[DD-r2SCAN] Si2N2O (disilicon dinitride oxide) (Cmc21), substitutional vanadium impurity at the Si site, net spin 0 μB at charge +1 and 1 μB at charge 0 (remark: such values missed their lab check): relaxation energy in charge state +1, from the equilibrium geometry of charge state 0 = 0.96 eV, S_HR in charge state +1, from the geometry of charge state 0 = 14, effective vibrational quantum ħΩ at charge +1 along the generalized coordinate Q between charge states +1 and 0 = 59 meV, relaxation energy in charge state 0, from the equilibrium geometry of charge state +1 = 0.98 eV, S_HR in charge state 0, from the geometry of charge state +1 = 15, effective vibrational quantum ħΩ at charge 0 along the generalized coordinate Q between charge states +1 and 0 = 58 meV
[PBEsol ΔSCF on r2SCAN+rVV10 geometries] dehydrated a-SiO2 surface carrying free OH groups (1.4 per nm²) alongside strained, exposed Si atoms, C atom (bonded to 2 H, O and C; one of 4 alike) of intact adsorbed Si(OEt)4, coverage 0.69 per nm² (remark: its lab check passed, but had no case like this; one small patch, and a learned potential made the glass; the surface is metastable, as it has a lower form; at best metastable, as a reacted form is lower): E_B(C 1s) (adsorbate-free surface E_vac = 0, calibrated to one experimental line) = 292.30 eV
[LDA] terbium-doped ZrO2, antipolar orthorhombic phase (Pbca), 12.5% of cation sites doped, 3.12% of oxygen sites vacant as compensation, stress-free, one quasi-random Zr28Tb4O62 cell (remark: not checked against measurements; a more distorted form of the stress-free polar phase is lower): E − E_Pca2_1 = -19.6 meV per formula unit
[PBEsol on HSE06 geometries] m-hafnium(IV) oxide, Sr_Hf–Ti_Hf pair, charge -1, spin 1/2, about C1 symmetry, nucleus: O with 3 Hf at 2.05 to 2.12 Å, 2.68 Å from the atom with the most spin (remark: this charge is never the stable one; the sign means little, as η is near 1): nuclear quadrupole coupling constant of ¹⁷O = 0.52 MHz